optB88-vdW//rev-vdW-DF2 gives the CH$_{3}$CH$_{2}$I* → CH$_{3}$CHI* + H* step on the (111) facet of Ir precovered with 1.9 hfac per nm² (1.61 nm² cell, hfac: hexafluoroacetylacetonate) (remark: the same calculation in rev-vdW-DF2 missed its lab check on clean surfaces' barriers; the clean surface's cell may differ in width) a transition-state destabilisation relative to the clean surface, both energies referenced to the gas (positive = less stable) of -0.19 eV.

RPBE//rev-vdW-DF2 gives H loss from adsorbed CH$_{3}$CH(CH$_{3}$)OH to give CH$_{3}$C(CH$_{3}$)OH* and H* on Rh(111) after preadsorption of 1.9 C5H5 per nm² (supercell area of 1.57 nm²) (remark: the clean surface's cell may differ in width) a transition-state destabilisation relative to the clean surface, both energies referenced to the gas (positive = less stable) of 0.16 eV.

optB88-vdW//rev-vdW-DF2 gives Si$_{2}$H$_{6}$(ads) → SiH$_{3}$SiH$_{2}$(ads) + H(ads) on Si-terminated PtSi(011), axes b < a < c, at an Cl precoverage of 6.3 nm⁻² (supercell area of 1.58 nm²) (remark: the same calculation in rev-vdW-DF2 missed its lab check on clean surfaces' barriers; the clean surface was searched harder than the layer; it binds differently on the clean surface) a transition-state destabilisation relative to the clean surface, both energies referenced to the gas (positive = less stable) of 0.30 eV.

rev-vdW-DF2 predicts that the reaction SiH(CH3)3* → Si(CH3)3* + H* on Ru(0001) precovered with 9.8 O per nm² (1.02 nm² cell) (remark: this method missed its lab check on clean surfaces' barriers; the clean surface's value is doubtful; it binds differently on the clean surface) has a transition-state destabilisation relative to the clean surface, both energies referenced to the gas (positive = less stable) of -0.81 eV.

RPBE//rev-vdW-DF2 gives the reaction SiF* → F* + Si* on Si-terminated tetragonal WSi2(112) precovered with 16.9 Si per nm² (supercell area of 1.24 nm²) (remark: the layer has a lower arrangement that the search missed; the surface itself rearranges; counts from the reactant's rearranged layer) a transition-state destabilisation relative to the clean surface, both energies referenced to the gas (positive = less stable) of 0.15 eV.

rev-vdW-DF2 gives the surface reaction MoO$_{2}$Br$_{2}$_ad → MoOBr$_{2}$_ad + O_ad on Si-terminated MoSi$_{2}$(112) (tetragonal phase) in the presence of 8.1 coadsorbed Cl per nm² (supercell area of 1.24 nm²) (remark: this method missed its lab check on clean surfaces' barriers; the layer has a lower arrangement that the search missed; the surface itself rearranges; the layer rearranges into a higher form than its reference, and a lower one may exist; may include a further rebuilding of the surface; it binds differently on the clean surface) a transition-state destabilisation relative to the clean surface, both energies referenced to the gas (positive = less stable) of 2.04 eV.

RPBE//rev-vdW-DF2 predicts that SiHCl$_{3}$* → SiCl$_{3}$* + H* on Cl-precovered, Si-terminated NiSi$_{2}$(111) (8.7 Cl/nm²) (supercell area of 1.15 nm²) (remark: the barrier may be too high, as the path starts above the reactants' lowest state; the surface itself rearranges; the layer rearranges into a higher form than its reference, and a lower one may exist; it binds differently on the clean surface) has a transition-state destabilisation relative to the clean surface, both energies referenced to the gas (positive = less stable) of 2.93 eV.

optB88-vdW//rev-vdW-DF2 gives SiH(CH$_{3}$)$_{3}$* → Si(CH$_{3}$)$_{3}$* + H* on Mo(110) precovered with 10.7 F/nm² (supercell area of 1.12 nm²) (remark: the same calculation in rev-vdW-DF2 missed its lab check on clean surfaces' barriers; the layer has a lower arrangement that the search missed; the layer rearranges into a higher form than its reference, and a lower one may exist; the clean surface's value is doubtful; it binds differently on the clean surface) a transition-state destabilisation relative to the clean surface, both energies referenced to the gas (positive = less stable) of -0.72 eV.

rev-vdW-DF2 gives the reaction MoF5* → MoF4* + F* on Si-terminated Mo3Si(110) precovered with 14.8 F per nm² (1.35 nm² cell) (remark: this method missed its lab check on clean surfaces' barriers; the layer has a lower arrangement that the search missed; the surface itself rearranges; the layer rearranges into a higher form than its reference, and a lower one may exist; may include a further rebuilding of the surface; only an estimate, as no saddle converged; it binds differently on the clean surface) a transition-state destabilisation relative to the clean surface, both energies referenced to the gas (positive = less stable) of 3.58 eV.

rev-vdW-DF2 gives the reaction Cu(P(CH3)3)(Cp)* → Cu(P(CH3)3)* + (Cp)* on Al-terminated θ-CuAl2(001) precovered with 6.6 CH3 per nm² (1.83 nm² cell) (remark: this method missed its lab check on clean surfaces' barriers; the saddle has no imaginary mode on a rigid slab; the surface itself rearranges; the layer rearranges into a higher form than its reference, and a lower one may exist; it binds differently on the clean surface) a transition-state destabilisation relative to the clean surface, both energies referenced to the gas (positive = less stable) of 1.62 eV.

optB88-vdW//rev-vdW-DF2 predicts that the surface reaction AlCl3* → AlCl2* + Cl* on aluminum-terminated Al3Ti(110) precovered with 8.6 CH3/nm² (in-plane cell area 1.4 nm²) (remark: the same calculation in rev-vdW-DF2 missed its lab check on clean surfaces' barriers; the layer has a lower arrangement that the search missed; the barrier may be far too high, as the path may not begin at the reactant's lowest pose; the surface itself rearranges; counts from the reactant's rearranged layer; the top may be too high, as its layer is in a higher form than the reactant's; the layer is metastable; only an estimate, as no saddle converged; it binds differently on the clean surface) has a transition-state destabilisation relative to the clean surface, both energies referenced to the gas (positive = less stable) of 3.31 eV.

optB88-vdW//rev-vdW-DF2 predicts that the reaction SiH4* → SiH3* + H* on Si-terminated MnP-type RhSi(011) (axes b < a < c) precovered with 4.4 CH2CHCH2 per nm² (supercell area of 1.58 nm²) (remark: the same calculation in rev-vdW-DF2 missed its lab check on clean surfaces' barriers; the saddle has no imaginary mode on a rigid slab; the saddle is mainly another motion than the bond's breaking; it binds differently on the clean surface) has a transition-state destabilisation relative to the clean surface, both energies referenced to the gas (positive = less stable) of 0.88 eV.

RPBE//rev-vdW-DF2 predicts that cleavage of Si$_{2}$Cl$_{6}$* to 2 SiCl$_{3}$* on Si-terminated C54-TiSi$_{2}$(111) at 3.7 N(CH$_{3}$)$_{2}$ nm⁻² precoverage (supercell area of 1.36 nm²) (remark: only an estimate, as no saddle converged; the clean surface's value is doubtful; it binds differently on the clean surface) has a transition-state destabilisation relative to the clean surface, both energies referenced to the gas (positive = less stable) of 0.76 eV.

r²SCAN+rVV10//rev-vdW-DF2 predicts that the reaction Ru(C6H6)(chd)* → Ru(chd)* + C6H6* on Al-terminated RuAl(100) precovered with 4.3 C2H5 per nm² (1.61 nm² cell, chd: 1,3-cyclohexadiene) (remark: the same calculation in rev-vdW-DF2 missed its lab check on clean surfaces' barriers; the barrier may be too high, as the path starts above the reactants' lowest state; the saddle has no imaginary mode on a rigid slab; the clean surface's value is doubtful) has a transition-state destabilisation relative to the clean surface, both energies referenced to the gas (positive = less stable) of 0.21 eV.

r²SCAN+rVV10//rev-vdW-DF2 gives the elementary step SiH$_{3}$CH$_{3}$* → SiH$_{2}$CH$_{3}$* + H* on CoSi$_{2}$(111) (Si termination) with N,N'-diisopropylacetamidinate pre-adsorbed at 1.3 per nm² (1.49 nm² cell, iPr-amd: N,N'-diisopropylacetamidinate) (remark: the same calculation in rev-vdW-DF2 missed its lab check on clean surfaces' barriers; the clean surface's cell may differ in width; it binds differently on the clean surface) a transition-state destabilisation relative to the clean surface, both energies referenced to the gas (positive = less stable) of 0.26 eV.

r²SCAN+rVV10//rev-vdW-DF2 gives the reaction SiH3CH3* → SiH2CH3* + H* on Si-terminated IrSi(011) (axes b < a < c) precovered with 8.9 CH3 per nm² (supercell area of 1.57 nm²) (remark: the same calculation in rev-vdW-DF2 missed its lab check on clean surfaces' barriers; the layer has a lower arrangement that the search missed; counts from the reactant's rearranged layer; the top may be too high, as its layer is in a higher form than the reactant's; the clean surface's value is doubtful) a transition-state destabilisation relative to the clean surface, both energies referenced to the gas (positive = less stable) of 2.14 eV.